First-principles data

Crystal; Space group; System; Method; Remark; Result
hexagonal lanthanum silver silicide (LaAg₃Si₂); P6/mmm, no. 191; -; GGA-PBEsol; -; "lattice constant a 5.716 angstrom; cell length c 4.044 angstrom; calculated density 7.527 g/cc; mean nearest-neighbour (NN) spacing 2.725 angstrom"
AlCdInO4; R3m; -; SevenNet-0 (machine-learned potential); without LO-TO splitting; ω_max(Γ) 615 1/cm
orthorhombic magnesium hafnium titanium oxide (MgHfTiO₅); Amm2, no. 38; -; r²SCAN; -; orientationally averaged effective hole mass (harmonic average) 3.049 m₀
trigonal SSeZr; P3m1, no. 156; -; PBE+D3(BJ); -; "calculated density 4.879 g/cc; mean nearest-neighbour (NN) spacing 2.595 angstrom; lattice constant a 3.681 angstrom; cell length c 5.868 angstrom; mean Zr-site bond distance (CN = 6) 2.618 angstrom"
tetragonal strontium titanium tin oxide (Sr₃Ti₂SnO₉); P4/mmm, no. 123; +1.5% biaxial strain in the (001) plane; GGA-PBE; -; cell volume per atom 13.1 Å^3/atom
hexagonal FH₄N; -; +2.25% shear strain between [1-100] and [0001]; GGA-PBEsol; -; "strain energy Es 0.087 meV atom⁻¹; shearing stress (τ) 0.110 GPa"
tetragonal potassium lanthanum hafnium oxide (KLaHfO₄); P4/nmm, no. 129; on the lattice of KLaTiO4; GGA-PBEsol; doubtful; orientationally averaged effective hole mass (harmonic average) 4.239 m₀
CSi2O6; C222; -; GGA-PBEsol; -; E_form -2.09 eV/atom
GeSe₄Sn; -; ultrathin sheet, +2.4% biaxial strain in its plane; PET-OMAD-S (machine-learned potential); -; minimum optical phonon frequency ω_min at the Γ point (imaginary modes negative) 62.68 1/cm
cubic lithium tungsten oxide (Li₃W₄O₁₂); Im3̄m, no. 229; -; r²SCAN; -; E_form -2.25 eV/atom
tetragonal EuHfKNbO₆; P4/nmm, no. 129; -; r²SCAN; -; net magnetization 0.69 μB/atom
CdZn5Se3Te3; P3m1; -; GGA-PBEsol; -; "c44 16.88 GPa; VRH Poisson's ratio 0.328; longitudinal wave velocity of the polycrystalline aggregate 3.782 km s⁻¹; speed of sound (shear waves, polycrystal) 1.915 km s⁻¹; Debye temperature from elastic constants 215.7 K"